First-principles data

1. monoclinic HfO2 [P21/c, No. 14], Hf-site Al, charge +1: HSE06 (remark: rough, as a distortion around the defect is nearly unstable) stretching force constant between Al and O (the 7th nearest O) 0.3 eV/Å²